Compound  System  Method  Remark  Nuclear quadrupole coupling constant C_Q of ¹⁷O [MHz]
amorphous InGaZnO4 (a-InGaZnO4)  O atom (bonded to 2 Ga and 1 Zn; 3.30 Å from the defect) at interstitial H (charge +1; as a hydroxyl; nearest metals Zn at 2.2 Å, Zn at 2.4 Å, In at 2.5 Å, Ga at 2.7 Å and Ga at 2.8 Å)  HSE06 on r2SCAN geometries  such values missed their lab check; a learned potential made the glass  6.39